First-principles data

r2SCAN on HSE06 geometries predicts that Pd on Si's site in diamond cubic Si [Fd-3m] (charge +1, spin 1/2, about C3v symmetry, nucleus: Si with 3 Si at 2.34 to 2.38 Å and 1 Pd at 2.38 Å, 3.99 Å from the atom with the most spin, mean of 3 alike) (remark: rough, as it's sensitive to the k-mesh; the isotropic part lacks core polarization) has an isotropic hyperfine constant a(²⁹Si) of -10.4 MHz and a b(²⁹Si) (A∥ = a + 2b) of -3.74 MHz.
DD-PBE0 on HSE06 geometries predicts that the O_C–O_i center in 4H-carborundum (4H polytype, charge +1, spin 1/2, on the hexagonal site of C, about Cs symmetry, nucleus: Si with 4 C at 1.88 to 1.90 Å, 3.05 Å from the atom with the most spin, mean of 2 alike) (remark: this charge is never the stable one; the isotropic part lacks core polarization) has an isotropic hyperfine constant a(²⁹Si) of -20.6 MHz and a b(²⁹Si) (A∥ = a + 2b) of -0.79 MHz.
hybrid DFT (HSE06) predicts that Mg on Si's site next to O on N's site in beta-Si3N4 [P63/m] (charge 0, spin 1/2, on the N site with 3 Si at a mean 1.74 Å, about C1 symmetry, nucleus: Si with 4 N at 1.73 to 1.74 Å, 3.34 Å from the atom with the most spin) (remark: the isotropic part lacks core polarization) has an isotropic hyperfine constant a(²⁹Si) of 3.98 MHz and a b(²⁹Si) (A∥ = a + 2b) of -0.49 MHz.
r2SCAN on HSE06 geometries predicts that Be_Si in alpha-quartz silicon(IV) oxide (charge -1, spin 1/2, about C1 symmetry, nucleus: Si with 4 O at 1.61 to 1.63 Å, 3.51 Å from the atom with the most spin) (remark: the isotropic part lacks core polarization) has an isotropic hyperfine constant a(²⁹Si) of 17.0 MHz and a b(²⁹Si) (A∥ = a + 2b) of -1.61 MHz.